First-principles data

DD-PBE0 on HSE06 geometries run on wurtzite AlN (space group P63mc), C on N's site next to Ti on Al's site, charge -1, spin 1/2, about Cs symmetry, nucleus: Ti with 1 C at 1.93 Å and 3 N at 2.02 to 2.10 Å, part of the defect and with the most spin (remark: transition-metal guests' couplings missed their lab check; the orbital term is left out, and may be large) finished: ⁴⁷Ti anisotropic hyperfine coupling b (A∥ = a + 2b) = 15.3 MHz